First-principles data

1. amorphous SiO2 with 4.1 OH per nm², reaction aniline → NHPh* + H* (by N-H scission, opening one of the surface's Si-O bonds), 1.45 nm² cell, gas at 10 Pa: transition-state theory on HSE06-D3(BJ)//r²SCAN+rVV10 (remark: r2SCAN+rVV10 missed its lab check on sticking probabilities; one patch of a glass that a learned potential made; the product can fall back, so it assumes a further step that takes 1 s; the slab has a lower form; with estimated vibrations) log10(net TOF / s⁻¹) at 150 °C, without competing reactions -10.3, log10(net TOF / s⁻¹) at 250 °C, without competing reactions -10.0, log10(net TOF / s⁻¹) at 350 °C, without competing reactions -10.8, log10(net TOF / s⁻¹) at 450 °C, without competing reactions -11.3
2. bare Ru(0001), reaction Hf(MeCp)2Me(OMe) → C14H19HfO* + H* (by C-H scission; Hf(MeCp)2Me(OMe) = methoxo(methyl)bis(methylcyclopentadienyl)hafnium) at a full inhibitor layer of pyridine (bound by pyridine → pyridine*; 2.5 per nm²), less one molecule per cell,, 1.57 nm² cell, gas at 10 Pa: transition-state theory on rev-vdW-DF2//r²SCAN+rVV10 (remark: not checked against measurements; an unconfirmed saddle; assumes that the H is carried off; with estimated vibrations) log10(net TOF / s⁻¹) at 150 °C, without competing reactions 4.1, log10(net TOF / s⁻¹) at 250 °C, without competing reactions 4.1, log10(net TOF / s⁻¹) at 350 °C, without competing reactions 3.8
3. non-crystalline Si3N4 with 4.3 surface NH2 and 4.3 surface NH per square nanometer, reaction N-H* + HfCp(NMe2)3 → N-Hf(C5H5)(NMe2)2* + HNMe2 (HfCp(NMe2)3 = (cyclopentadienyl)tris(dimethylamido)hafnium) at a full inhibitor layer of CF3COOH (bound by CF3COOH + NH2* → C2O2F3* + NH3; 3.4 per nm²), surface cell area 1.16 nm², p = 10 Pa: transition-state theory on r²SCAN+rVV10 (remark: not checked against measurements; from a constrained structure, not a true saddle; its edge-sharing tetrahedra may be unusually reactive; one patch of a glass that a learned potential made; the slab has a lower form; with estimated vibrations) log10(net TOF / s⁻¹) at 150 °C, without competing reactions -24.1, log10(net TOF / s⁻¹) at 250 °C, without competing reactions -20.3, log10(net TOF / s⁻¹) at 350 °C, without competing reactions -17.7
4. bare Mo(110), reaction Mo(NMe2)4 → C8H23MoN4* + H* (by C-H scission; Mo(NMe2)4 = tetrakis(dimethylamido)molybdenum) at a full inhibitor layer of aniline (bound by aniline → C6H6N* + ½ H2; 2.6 per nm²), 1.54 nm² cell, gas at 10 Pa: transition-state theory on rev-vdW-DF2//r²SCAN+rVV10 (remark: not checked against measurements; an unconfirmed saddle; assumes that the H is carried off; other bonds change too; the inhibitors move aside, over an unknown barrier; with estimated vibrations) log10(net TOF / s⁻¹) at 150 °C, without competing reactions -20.2, log10(net TOF / s⁻¹) at 250 °C, without competing reactions -17.4, log10(net TOF / s⁻¹) at 350 °C, without competing reactions -15.4